Computed values

SevenNet-l3i5 (machine-learned potential) predicts that Ba2Ca2TiRuO8 (Amm2) has a highest zone-center phonon frequency of the computed cell of 735.5 1/cm.
MACE-MPA-0 (machine-learned potential) predicts that Rb2SnClI5 (I4mm) has a highest zone-center phonon frequency of the computed cell of 245.7 1/cm.
PET-MAD-S 1.6 (machine-learned potential) predicts that Si2GeC (P-4m2) has a highest zone-center phonon frequency of the computed cell of 648.8 1/cm.
GFN1-xTB (tight binding) predicts that SiGe3 (P-4m2) has a highest zone-center phonon frequency of the computed cell of 317.5 1/cm and an enthalpy of mixing ΔH_mix with respect to pure Fd-3m germanium and Fd-3m silicon of -35.02 meV/atom.
PET-OMat-S+D3(BJ) (machine-learned potential) predicts that ZB InAs has a highest zone-center phonon frequency of the computed cell of 208.8 1/cm.
PET-MAD-S 1.6 (machine-learned potential) gives InAl2As3 (I-4m2) a highest zone-center phonon frequency of the computed cell of 376.6 1/cm.
GGA-PBE gives GeC3 (P-4m2) a highest zone-center phonon frequency of the computed cell of 1012 1/cm.
PET-OMat-S (machine-learned potential) predicts that ZnAs2 (I4_122) has a highest zone-center phonon frequency of the computed cell of 253.8 1/cm.
GGA-PBEsol predicts that InAlPAs (Cm) has a highest zone-center phonon frequency of the computed cell of 413.7 1/cm.
MACE-MPA-0 (machine-learned potential) predicts that K3NaTeSO8 (P3m1) has a highest zone-center phonon frequency of the computed cell of 1061 1/cm.
SevenNet-0 (machine-learned potential) gives La2LuScO6 (P3m1) a highest zone-center phonon frequency of the computed cell of 641.8 1/cm.
PBE+D3(BJ) gives CdCl2-type CdBr2 (R-3m) a highest zone-center phonon frequency of the computed cell of 158.6 1/cm.
MACE-MPA-0 (machine-learned potential) predicts that Si3Ge (P-4m2) has a highest zone-center phonon frequency of the computed cell of 397.1 1/cm and an enthalpy of mixing ΔH_mix with respect to pure Fd-3m germanium and Fd-3m silicon of 13.41 meV/atom.
revPBE+D3(BJ) gives antiperovskite Ca3PbO (Pm-3m) a highest zone-center phonon frequency of the computed cell of 298.9 1/cm.
GGA-PBE gives AlB2-type TaB2 (P6/mmm) a highest zone-center phonon frequency of the computed cell of 789.3 1/cm.
GGA-PBEsol predicts that Li2TaNbO6 (Fm-3m) has a highest zone-center phonon frequency of the computed cell of 977.2 1/cm.
GGA-PBEsol gives Mg3ZnO4 (Pm-3m) a highest zone-center phonon frequency of the computed cell of 516.5 1/cm and a ΔE_mix vs. Fm-3m MgO and Fm-3m ZnO of -6.070 meV/atom.
MACE-MPA-0 (machine-learned potential) gives B1 SrO a highest zone-center phonon frequency of the computed cell of 298.6 1/cm.
GGA-PBE gives Zr3TeS2 (R32) a highest zone-center phonon frequency of the computed cell of 280.3 1/cm and a ΔE_mix vs. P-6m2 ZrTe and P-6m2 ZrS of 129.8 meV/atom.
PBE+rVV10L gives AlBP2 (P-4m2) a highest zone-center phonon frequency of the computed cell of 658.9 1/cm.
GGA-PBE predicts that NaLiSe (F-43m) has a highest zone-center phonon frequency of the computed cell of 323.5 1/cm and a ΔE_mix vs. Fm-3m Li2Se and Fm-3m Na2Se of 62.41 meV/atom.
MACE-MPA-0 (machine-learned potential) predicts that MgO (F-43m) has a highest zone-center phonon frequency of the computed cell of 491.7 1/cm.
PET-OMat-S (machine-learned potential) gives a sheet of AlBN2 a highest zone-center phonon frequency of the computed cell of 1258 1/cm.
DFT-LDA predicts that Cs2SnBr5Cl (I4mm) has a highest zone-center phonon frequency of the computed cell of 268.2 1/cm and a ΔE_mix vs. Fm-3m Cs2SnCl6 and Fm-3m Cs2SnBr6 of 3.668 meV/atom.